First-principles data

- Cu3TaTe3S in R3m, at T = 300 K: r2SCAN+rVV10 50% thermal conductivity accumulation frequency at 100 nm grain size 43 cm^-1, 90% thermal conductivity accumulation frequency at 100 nm grain size 66 cm^-1
- cubic FeSe2, at T = 300 K: r²SCAN 50% thermal conductivity accumulation frequency at 100 nm grain size 128 cm^-1, 90% thermal conductivity accumulation frequency at 100 nm grain size 214 cm^-1
- SrGeWO6 in P312, at T = 600 K: r²SCAN 50% thermal conductivity accumulation frequency at 100 nm grain size 60 cm^-1, 90% thermal conductivity accumulation frequency at 100 nm grain size 168 cm^-1
- HgAs2O6 in P-31m, at 300 K: r²SCAN 50% thermal conductivity accumulation frequency at 100 nm grain size 147 cm^-1, 90% thermal conductivity accumulation frequency at 100 nm grain size 398 cm^-1
- Mn2InTaO6 in R3, at T = 300 K: r2SCAN+U 50% thermal conductivity accumulation frequency at 100 nm grain size 71 cm^-1, 90% thermal conductivity accumulation frequency at 100 nm grain size 198 cm^-1
- Sr3YFeO6 in R-3c, at T = 600 K: r2SCAN+U 50% thermal conductivity accumulation frequency at 100 nm grain size 83 cm^-1, 90% thermal conductivity accumulation frequency at 100 nm grain size 297 cm^-1
- SrBiO2F in P21/m, at T = 300 K: r²SCAN 50% thermal conductivity accumulation frequency at 100 nm grain size 54 cm^-1, 90% thermal conductivity accumulation frequency at 100 nm grain size 334 cm^-1
- Mn(CO3)2 in P21/c, at 300 K: r2SCAN+U 50% thermal conductivity accumulation frequency at 100 nm grain size 106 cm^-1, 90% thermal conductivity accumulation frequency at 100 nm grain size 248 cm^-1